Computed values

formula & symmetry & functional & remark & result \\
\hline
monoclinic BeAlSiP$_{3}$ & Cc, monoclinic & r2SCAN+D3(BJ) & doubtful: it includes the strain energy of another functional's geometry & formation energy from the elements -0.51 eV/atom \\
triclinic ordered AuAlSTe$_{0.5}$Se$_{0.5}$ & P1, triclinic & vdW-DF-cx & doubtful: it includes the strain energy of another functional's geometry & formation energy from the elements -0.52 eV/atom \\
hexagonal LaHCl$_{2}$ & P6$_{3}$/mmc, hexagonal & TM & - & calculated E$_{g}$ (direct) 4.370 eV \\
orthorhombic WNi$_{2}$ & Immm, orthorhombic & OFR2 & - & V/N 12.0 Å3/atom \\